First-principles data

compound; symmetry; system; method; result
rutile-type RuO2; -; (001)-plane biaxial strain: -0.75%; PBEsol; "average DOS within approximately ±0.2 eV of the Fermi level 0.567 states/eV per atom; E_strained − E_unstrained 1.612 meV/atom; mean in-plane normal stress in the tension-positive convention -3.309 GPa"
Sr2Fe3O5; Cmmm; on the lattice of Sr2Cu3O5; PBEsol; "average DOS within approximately ±0.2 eV of the Fermi level 0.619 states/eV per atom; spin polarization near the Fermi level -61.02 %; highest spin moment of any atom 2.869 μB"